Simulation summary

| Compound | Space group | System | Method | Remark | Result |
|---|---|---|---|---|---|
| tetragonal Co2CuAl3 | P4/mmm | (110) slab, 8.0 Å thick | GGA-PBEsol | - | density of states within about 0.2 eV of the Fermi level 0.611 states/eV per atom |
| monoclinic Sc2Mn2Ga2C | C2/m | - | r2SCAN meta-GGA | - | density of states within about 0.2 eV of the Fermi level 0.475 states/eV per atom |
| hexagonal Hf4AuZnC2 | P-6m2 | (11-20) slab, 8.1 Å thick | r2SCAN+SOC | - | density of states within about 0.2 eV of the Fermi level 0.544 states/eV per atom |
| monoclinic ordered ScPtGa1.5Al0.5 | Cm | - | OFR2 | - | density of states within about 0.2 eV of the Fermi level 0.371 states/eV per atom |
| NiCu | - | (001)-oriented film, ~12 Å thick | HSE06 hybrid DFT | - | density of states within about 0.2 eV of the Fermi level 0.168 states/eV per atom; spin polarisation near the Fermi level -3.06 %; largest spin moment on one atom 0.953 μB |
| tetragonal Sr6MgAg | I4/mmm | (100) slab, 5.7 Å thick | GGA-PBEsol | doubtful | density of states within about 0.2 eV of the Fermi level 1.150 states/eV per atom |
| monoclinic Ca3Zn2Si4 | C2/m | (010) slab, 8.2 Å thick | r2SCAN meta-GGA | - | density of states within about 0.2 eV of the Fermi level 0.361 states/eV per atom |
| orthorhombic La2AuCu | Pmn21 | (100) slab, 9.3 Å thick | r2SCAN+rVV10 | doubtful | density of states within about 0.2 eV of the Fermi level 0.962 states/eV per atom |